Computed values

Task: estimate the r²SCAN+rVV10 result for single Na atom on a pristine 2D InSe sheet, one monolayer thick and freestanding (where the adatom comes to rest) (remark: the spin state depends on the k-mesh).
Answer: Hirshfeld moment of Na 0.02 μB and net spin moment 1 μB

Task: estimate the r²SCAN+rVV10 result for one Na atom on free-standing graphene with a divacancy whose 4 rim atoms are replaced by O (at the transition state for passing through) (remark: the spin state depends on the k-mesh).
Answer: Hirshfeld moment of Na 0.00 μB and net spin moment 0 μB

Task: estimate the r²SCAN+rVV10 result for one Na atom on a perfect, vacancy-free 1T-PtS2 ML sheet (freestanding) (where the adatom comes to rest) (remark: the spin state depends on the k-mesh).
Answer: Hirshfeld moment of Na 0.04 μB and net spin moment 1 μB